{"formula": "wurtzite ZnO(0001) surface hydroxylated with 5.6 OH/nm² at bridging sites", "case": "reaction O-H* + Ru(EtCp)2 → O-Ru(EtCp)* + EtCpH (Ru(EtCp)2 = bis(ethylcyclopentadienyl)ruthenium) at a full inhibitor layer of (dimethylamino)trimethylsilane (bound by SiMe3(NMe2) + H* → SiC3H9* + C2H7N; 2.8 per nm²), less one molecule per cell,, surface cell area 1.44 nm²", "xc": "HSE06-D3(BJ)//r²SCAN+rVV10", "remark": "not checked against measurements; the polar slab has an unscreened field", "reaction energy (from the separated reactants to the adsorbed products) [eV]": 1.23}
{"formula": "Ge(100)-(2×1):H with one H per dimer atom", "case": "reaction Ge-H* + AsH3 → Ge-AsH2* + H2, 10 Pa gas pressure, 1.28 nm² cell", "xc": "transition-state theory on rev-vdW-DF2//r²SCAN+rVV10", "remark": "this method missed its lab check on sticking probabilities; a lower path may exist", "Arrhenius activation energy of the reaction from the adsorbed state (250 °C) [eV]": 1.55, "log10 of the rate constant of the reaction from the adsorbed state in s⁻¹ (250 °C)": -2.7, "log10 of the reverse rate constant in s⁻¹ (250 °C)": -8.0, "log10 of the reaction probability per collision (250 °C)": -16.4}
{"formula": "amorphous SiO2 surface with an OH density of 4.1 nm⁻²", "case": "reaction O-H* + Mn(iPr-amd)2 → O-Mn(iPr-amd)* + HiPr-amd (Mn(iPr-amd)2 = bis(N,N'-diisopropylacetamidinato)manganese) at a full inhibitor layer of (dimethylamino)trimethylsilane (bound by SiMe3(NMe2) + H* → SiC3H9* + C2H7N; 2.8 per nm²), less one molecule per cell,, 10 Pa gas pressure, 1.45 nm² cell", "xc": "transition-state theory on HSE06-D3(BJ)//r²SCAN+rVV10", "remark": "not checked against measurements; crowded by its periodic images; one patch of a glass that a learned potential made; the slab has a lower form; with estimated vibrations", "log10 of the net rate per site in s⁻¹, ignoring competing reactions (150 °C)": -3.0, "log10 of the net rate per site in s⁻¹, ignoring competing reactions (250 °C)": -3.5, "log10 of the net rate per site in s⁻¹, ignoring competing reactions (350 °C)": -3.9}
{"formula": "clean Cu(111)", "case": "reaction Si(NCO)4 → Si(NCO)3* + NCO* at a full inhibitor layer of butanethiol (bound by BuSH → C4H9S* + ½ H2; 6.1 per nm²), surface cell area 1.48 nm²", "xc": "r²SCAN+rVV10", "remark": "not checked against measurements; from a constrained structure, not a true saddle; includes a rearrangement of the surface; the inhibitors move aside, over an unknown barrier", "transition-state energy (relative to the separated reactants) [eV]": 5.39, "activation barrier (from the adsorbed state) [eV]": 5.80, "shift of the transition-state energy by the inhibitor (inhibited less uninhibited surface, each at its best site) [eV]": 5.11}